With PET-OMat-S (machine-learned potential), we obtain for Sb incorporated on the Si sublattice (Sb_{Si}) (next to 3 Co, 5 Sc and 1 Si) in Sc3Co2Si3 (Cmcm, orthorhombic) (1 in 18) a substitutional energy of 1.01 eV.
Calculations on C incorporated on the P sublattice (C_{P}) in Rb2Mg3GeP4 (C222, orthorhombic) (1 in 16) with DFT-HSE06 yield a calculated maximum gap around the Fermi energy of 1.347 eV, a calculated gap between the highest occupied and lowest unoccupied levels of 1.347 eV, a total magnetic moment per cell of 1 Bohr magnetons and a largest single-site spin moment (m_max) of 0.470 Bohr magnetons.
With DFT-r2SCAN, we obtain for Ti incorporated on the Y sublattice (Ti_{Y}) in YZn6Ga2 (P4/mmm, tetragonal) (1 in 4) a substitutional energy of 2.21 eV.
Calculations on BaLa2SnO6 (P21/c, monoclinic) with DFT-PBEsol yield a bulk modulus B_0 of 103 GPa.
With DFT-r2SCAN, we obtain for a F substitutional (F_{Si}) (site 2 of 3) in open-framework silicon (Si24) (1 in 36) a substitutional energy of -0.95 eV.
Calculations on Au substituting for Ag in CaAg2Zn2 (I4/mmm) (1 in 10) with DFT-PBEsol yield a substitutional energy of -0.59 eV.
Calculations on the (11-20) surface plane of NiSn (P63/mmc, hexagonal) (13.7 Å film) with vdW-DF2 (remark: doubtful: it includes the strain energy of another functional's geometry) yield a surface formation energy of 0.89 J m⁻².
Calculations on a neutral Ti vacancy (V_{Ti}) in TiRhCuAl (F-43m, cubic) (32-atom cell) with DFT-PBEsol yield a N(E) within ~0.4 eV of E_F of 0.715 states/eV per atom.